First-principles data

Q: What does r²SCAN+rVV10 give for the band of the Si-O stretch of OH bonded to Si (mixed with the motion of the slab's own bonds; 3 modes per cell) at the reacting site before the step Hf-O-H* + ZnEt2 → Hf-O-ZnEt* + C2H6 (earlier: HfCl4 binds at O-H and loses Cl as HCl, then H2O replaces the grafted group's Cl with OH, releasing HCl (three times)) on α-cristobalite SiO2(101) with 4.9 single silanols per nm² (1.6 nm² cell)?
A: The mean length of the bonds involved in the stretch is 1.618 Å, the Cartesian interatomic force constant along the bond is 27.8 eV/Å² and the assigned motion's contribution to the vibrational band is 63 %.